Calculated properties

rhombohedral Ge4Si3C (space group R3m, #160) was studied in GFN1-xTB (tight binding), where its density of states within about 0.4 eV of the Fermi level equals 0.110 states/eV per atom.